Computed values

At the r2SCAN + transition-state theory with a kT/h prefactor level, an oxygen vacancy near the a-Al2O3/β-Ga2O3(-201) interface (0.8 Å into the β-Ga2O3 from interface 2, total charge +1, reaction: H in the O vacancy → the vacancy + H on a nearby anion) (remark: one path at one site in one model; not checked against measurements) shows a lg(kf/s⁻¹), ZPE-corrected, at 125 °C of -9.7, a lg(kf/s⁻¹), ZPE-corrected, at 400 °C of -0.2, a base-10 logarithm of the reverse rate constant (s⁻¹) including zero-point energy at 125 °C of -1.2 and a base-10 logarithm of the reverse rate constant (s⁻¹) including zero-point energy at 400 °C of 4.8.
According to r2SCAN + transition-state theory with a kT/h prefactor, a Ge dangling bond with two Ge and one Si back-bond near the SiO2/Si0.25Ge0.75(001) interface, the Si0.25Ge0.75 relaxed (0.5 Å into the Si0.25Ge0.75 from interface 2, total charge 0, reaction: Ge-H → bare Ge + H on a nearby anion) (remark: one path at one site in one model; the same calculation in HSE06 missed its lab check) has a lg(kf/s⁻¹), ZPE-corrected, at 125 °C of -19.9, a lg(kf/s⁻¹), ZPE-corrected, at 400 °C of -6.3, a base-10 logarithm of the reverse rate constant (s⁻¹) including zero-point energy at 125 °C of 5.5 and a base-10 logarithm of the reverse rate constant (s⁻¹) including zero-point energy at 400 °C of 8.8.
At the HISS + transition-state theory with a kT/h prefactor level, a Si DB with three C nearest neighbours near the interface of SiO2/4H-SiC, polar faces (0.8 Å into the 4H-SiC from interface 1, the Si face, (0001), of 4H-SiC against SiO2, total charge 0, reaction: Si• + H2S → Si-SH + H) (remark: one path at one site in one model; more than one step, with one saddle converged; not checked against measurements) shows a lg(kf/s⁻¹), ZPE-corrected, at 125 °C of -6.0 and a lg(kf/s⁻¹), ZPE-corrected, at 400 °C of 2.0.
According to HISS + transition-state theory with a kT/h prefactor, Ge DB with Ge_2O backbonding near the HfO2/Ge(001) interface (0.4 Å into the Ge from interface 2, the lower (001) face of Ge against HfO2, total charge +1, reaction: Ge-H → bare Ge + H in a nearby bond) (remark: one path at one site in one model; a route with other bond changes is lower; more than one step, with one saddle converged; a carrier stays in the bands, so the reacting atoms have another charge; not checked against measurements) has a lg(kf/s⁻¹), ZPE-corrected, at 125 °C of -11.6, a lg(kf/s⁻¹), ZPE-corrected, at 400 °C of -1.3, a base-10 logarithm of the reverse rate constant (s⁻¹) including zero-point energy at 125 °C of 5.9 and a base-10 logarithm of the reverse rate constant (s⁻¹) including zero-point energy at 400 °C of 9.0.
At the HSE06 + transition-state theory with a kT/h prefactor level, a normal near-interface Si-O bond in the o-Hf0.5Zr0.5O2(100) on a-SiO2 system (0.6 Å into the amorphous SiO2 from interface 1, total charge 0, reaction: among the atoms of Si-O + NH3, a step that breaks Hf-O, Hf-O and N-H and forms Hf-O and O-H) (remark: one path at one site in one model; a more direct path may be much lower; not checked against measurements) shows a lg(kf/s⁻¹), ZPE-corrected, at 125 °C of -20.7, a lg(kf/s⁻¹), ZPE-corrected, at 400 °C of -6.7, a base-10 logarithm of the reverse rate constant (s⁻¹) including zero-point energy at 125 °C of 10.0 and a base-10 logarithm of the reverse rate constant (s⁻¹) including zero-point energy at 400 °C of 11.4.
According to r2SCAN+rVV10 + transition-state theory with a kT/h prefactor, an unbroken Si-N bond near the Si3N4-on-Si(001) interface (1.8 Å into the amorphous Si3N4 from interface 1, total charge 0, reaction: among the atoms of Si-N + H2, a step that breaks H-H and forms Si-H, Si-H and N-H) (remark: one path at one site in one model; a more direct path may be much lower; not checked against measurements) has a lg(kf/s⁻¹), ZPE-corrected, at 125 °C of -7.8, a lg(kf/s⁻¹), ZPE-corrected, at 400 °C of 0.9, a base-10 logarithm of the reverse rate constant (s⁻¹) including zero-point energy at 125 °C of 8.9 and a base-10 logarithm of the reverse rate constant (s⁻¹) including zero-point energy at 400 °C of 10.8.
At the RPBE + transition-state theory with a kT/h prefactor level, an In DB (neighbors: 2 P, 1 O) near the Al2O3/InP(001) interface (In-terminated InP) (0.5 Å into the InP from interface 1, the upper cation-terminated (001) face of InP against Al2O3, total charge 0, reaction: In-H → bare In + H on a nearby anion) (remark: one path at one site in one model; not checked against measurements) shows a lg(kf/s⁻¹), ZPE-corrected, at 125 °C of 2.5, a lg(kf/s⁻¹), ZPE-corrected, at 400 °C of 7.0, a base-10 logarithm of the reverse rate constant (s⁻¹) including zero-point energy at 125 °C of 10.4 and a base-10 logarithm of the reverse rate constant (s⁻¹) including zero-point energy at 400 °C of 11.7.
According to r2SCAN+rVV10 + transition-state theory with a kT/h prefactor, a regular Si-O bond near the interface of SiO2 on Si(001) (0.7 Å into the amorphous SiO2 from interface 1, total charge 0, reaction: Si-O + NH3 → Si-NH2 + H-O) (remark: one path at one site in one model; the bonds that change differ from those named; more than one step, with one saddle converged; not checked against measurements) has a lg(kf/s⁻¹), ZPE-corrected, at 125 °C of -16.0, a lg(kf/s⁻¹), ZPE-corrected, at 400 °C of -3.9, a base-10 logarithm of the reverse rate constant (s⁻¹) including zero-point energy at 125 °C of 4.5 and a base-10 logarithm of the reverse rate constant (s⁻¹) including zero-point energy at 400 °C of 8.1.
According to RPBE + transition-state theory with a kT/h prefactor, an O vacancy near the interface of a-SiO2 on ML MoS2 (3.2 Å into the amorphous SiO2 from interface 1, total charge 0, reaction: Si-Si + H2O → Si-OH + H-Si) (remark: one path at one site in one model; an end point may not be fully relaxed; may include a change elsewhere in the stack; the reactants have a lower arrangement; not checked against measurements) has a lg(kf/s⁻¹), ZPE-corrected, at 125 °C of -1.3 and a lg(kf/s⁻¹), ZPE-corrected, at 400 °C of 4.7.
According to RPBE + transition-state theory with a kT/h prefactor, an N dangling bond (backed by two Al and one Ga) near the interface of SiO2 on the polar faces of Al0.25Ga0.75N (0.8 Å into the Al0.25Ga0.75N from interface 2, the N face, (000-1), of Al0.25Ga0.75N against SiO2, total charge 0, reaction: N-H + H′2 → N-H′ + HH′) (remark: one path at one site in one model; not checked against measurements) has a lg(kf/s⁻¹), ZPE-corrected, at 125 °C of -3.9, a lg(kf/s⁻¹), ZPE-corrected, at 400 °C of 3.2, a base-10 logarithm of the reverse rate constant (s⁻¹) including zero-point energy at 125 °C of -3.9 and a base-10 logarithm of the reverse rate constant (s⁻¹) including zero-point energy at 400 °C of 3.2.
At the RPBE + transition-state theory with a kT/h prefactor level, a Si dangling bond back-bonded to three O atoms near the interface of SiO2 on Si0.75Ge0.25(110) strained to Si (4.3 Å into the amorphous SiO2 from interface 2, total charge 0, reaction: Si-F + H2O → Si-OH + HF) (remark: one path at one site in one model; not checked against measurements) shows a lg(kf/s⁻¹), ZPE-corrected, at 125 °C of -1.0, a lg(kf/s⁻¹), ZPE-corrected, at 400 °C of 4.9, a base-10 logarithm of the reverse rate constant (s⁻¹) including zero-point energy at 125 °C of 5.0 and a base-10 logarithm of the reverse rate constant (s⁻¹) including zero-point energy at 400 °C of 8.5.
At the r2SCAN + transition-state theory with a kT/h prefactor level, an Si2=N• dangling bond near the Si3N4/polar Al0.25Ga0.75N interfaces (2.7 Å into the amorphous Si3N4 from interface 1, the metal face, (0001), of Al0.25Ga0.75N against Si3N4, total charge +1, reaction: among the atoms of N-H + H on an anion, a step that breaks Al-H, N-H and N-H and forms H-H and N-H) (remark: one path at one site in one model; a more direct path may be much lower; not checked against measurements) shows a lg(kf/s⁻¹), ZPE-corrected, at 125 °C of -13.3, a lg(kf/s⁻¹), ZPE-corrected, at 400 °C of -2.3, a base-10 logarithm of the reverse rate constant (s⁻¹) including zero-point energy at 125 °C of -13.3 and a base-10 logarithm of the reverse rate constant (s⁻¹) including zero-point energy at 400 °C of -2.4.
According to HISS + transition-state theory with a kT/h prefactor, a Ga dangling bond (backed by three N) near the interface of SiO2 on the polar faces of GaN (0.7 Å into the GaN from interface 1, the Ga face, (0001), of GaN against SiO2, total charge 0, reaction: Ga• + H2S → Ga-SH + H) (remark: one path at one site in one model; the dangling bond's spin starts on another atom; a route with other bond changes is lower; the released atom ends up bonded, not free; not checked against measurements) has a lg(kf/s⁻¹), ZPE-corrected, at 125 °C of -9.2, a lg(kf/s⁻¹), ZPE-corrected, at 400 °C of 0.1, a base-10 logarithm of the reverse rate constant (s⁻¹) including zero-point energy at 125 °C of 0.4 and a base-10 logarithm of the reverse rate constant (s⁻¹) including zero-point energy at 400 °C of 5.7.
According to RPBE + transition-state theory with a kT/h prefactor, an O vacancy near the interface of HfO2/SiO2 on Si0.75Ge0.25(001) strained to Si (0.3 Å into the Si0.75Ge0.25 from interface 1, the upper (001) face of Si0.75Ge0.25 against SiO2, total charge 0, reaction: Si-Si + H2 → Si-H + H-Si) (remark: one path at one site in one model; not checked against measurements) has a lg(kf/s⁻¹), ZPE-corrected, at 125 °C of -17.3, a lg(kf/s⁻¹), ZPE-corrected, at 400 °C of -4.7, a base-10 logarithm of the reverse rate constant (s⁻¹) including zero-point energy at 125 °C of -4.5 and a base-10 logarithm of the reverse rate constant (s⁻¹) including zero-point energy at 400 °C of 2.9.
At the RPBE + transition-state theory with a kT/h prefactor level, an intact Si–O bond close to the interface of SiO2 on Si0.5Ge0.5(001) strained to the Si lattice (0.6 Å into the Si0.5Ge0.5 from interface 1, total charge 0, reaction: Si-O + H2O → Si-OH + H-O) (remark: one path at one site in one model; not checked against measurements) shows a lg(kf/s⁻¹), ZPE-corrected, at 125 °C of -4.2, a lg(kf/s⁻¹), ZPE-corrected, at 400 °C of 3.0, a base-10 logarithm of the reverse rate constant (s⁻¹) including zero-point energy at 125 °C of 8.3 and a base-10 logarithm of the reverse rate constant (s⁻¹) including zero-point energy at 400 °C of 10.4.
At the HISS + transition-state theory with a kT/h prefactor level, an As dangling bond (backed by two Ga and one Al) near the interface of Al2O3 on As-terminated GaAs(001) (1.0 Å into the GaAs from interface 2, the lower As-terminated (001) face of GaAs against Al2O3, total charge 0, reaction: As• + NH3 → As-NH2 + H) (remark: one path at one site in one model; the released atom ends up bonded, not free; not checked against measurements) shows a lg(kf/s⁻¹), ZPE-corrected, at 125 °C of -3.2, a lg(kf/s⁻¹), ZPE-corrected, at 400 °C of 3.6, a base-10 logarithm of the reverse rate constant (s⁻¹) including zero-point energy at 125 °C of -6.8 and a base-10 logarithm of the reverse rate constant (s⁻¹) including zero-point energy at 400 °C of 1.5.
According to HISS + transition-state theory with a kT/h prefactor, an O₂Ge≡Ge• centre near the GeO2/Ge(001) interface, model 2 (1.1 Å into the amorphous GeO2 from interface 1, total charge 0, reaction: Ge-H + H2O → Ge-OH + H2) (remark: one path at one site in one model; an end point may not be fully relaxed; more than one step, with one saddle converged; not checked against measurements) has a lg(kf/s⁻¹), ZPE-corrected, at 125 °C of -4.5 and a lg(kf/s⁻¹), ZPE-corrected, at 400 °C of 2.9.
At the HSE06 + transition-state theory with a kT/h prefactor level, an O-vacancy defect near the Al2O3–In0.5Ga0.5As(001) (cation-terminated) interface (1.0 Å into the amorphous Al2O3 from interface 1, the upper cation-terminated (001) face of In0.5Ga0.5As against Al2O3, total charge 0, reaction: the O vacancy + H2 → 2 H on its cations) (remark: one path at one site in one model; not checked against measurements) shows a lg(kf/s⁻¹), ZPE-corrected, at 125 °C of 8.6, a lg(kf/s⁻¹), ZPE-corrected, at 400 °C of 10.6, a base-10 logarithm of the reverse rate constant (s⁻¹) including zero-point energy at 125 °C of -7.7 and a base-10 logarithm of the reverse rate constant (s⁻¹) including zero-point energy at 400 °C of 1.0.
According to HSE06 + transition-state theory with a kT/h prefactor, an unbroken Si-O bond near the Si4O5N2-on-Si(001) interface (1.3 Å into the Si from interface 2, total charge 0, reaction: Si-O + H2 → Si-H + H-O) (remark: one path at one site in one model; not checked against measurements) has a lg(kf/s⁻¹), ZPE-corrected, at 125 °C of -1.6, a lg(kf/s⁻¹), ZPE-corrected, at 400 °C of 4.6, a base-10 logarithm of the reverse rate constant (s⁻¹) including zero-point energy at 125 °C of 0.4 and a base-10 logarithm of the reverse rate constant (s⁻¹) including zero-point energy at 400 °C of 5.7.
According to HISS + transition-state theory with a kT/h prefactor, an O vacancy near the interface of HfO2/SiO2 on Si(001) (model 2) (2.6 Å into the amorphous SiO2 from interface 1, the upper (001) face of Si against SiO2, total charge 0, reaction: Si-Si + H2O → Si-OH + H-Si) (remark: one path at one site in one model; may include a change elsewhere in the stack; not checked against measurements) has a lg(kf/s⁻¹), ZPE-corrected, at 125 °C of 0.8, a lg(kf/s⁻¹), ZPE-corrected, at 400 °C of 6.0, a base-10 logarithm of the reverse rate constant (s⁻¹) including zero-point energy at 125 °C of -34.1 and a base-10 logarithm of the reverse rate constant (s⁻¹) including zero-point energy at 400 °C of -14.7.
According to HSE06 + transition-state theory with a kT/h prefactor, a Si dangling bond (backed by two Si and one O) near the interface of Al2O3 on Si(001) (0.6 Å into the Si from interface 2, the lower (001) face of Si against Al2O3, total charge 0, reaction: Si-H + HF → Si-F + H2) (remark: one path at one site in one model; r2SCAN's zero-point terms may not suit the hybrids; not checked against measurements) has a lg(kf/s⁻¹), ZPE-corrected, at 125 °C of 6.9, a lg(kf/s⁻¹), ZPE-corrected, at 400 °C of 9.6, a base-10 logarithm of the reverse rate constant (s⁻¹) including zero-point energy at 125 °C of -7.6 and a base-10 logarithm of the reverse rate constant (s⁻¹) including zero-point energy at 400 °C of 1.0.